Computed values

When the 12 Ga atoms in In-Ga-Zn oxide (amorphous, 4:1:1 metal atomic ratio) (pristine, quenched model 6) is calculated with HSE06 on r2SCAN geometries (remark: such values missed their lab check; a learned potential made the glass), the mean absolute ⁷¹Ga NQCC (C_Q) over all Ga nuclei is 18.6 MHz, the mean absolute ⁷¹Ga quadrupolar coupling constant C_Q over the 9 sites coordinated by 4 O atoms is 19.5 MHz and the mean absolute ⁷¹Ga quadrupolar coupling constant C_Q over the 3 sites coordinated by 5 O atoms is 15.9 MHz.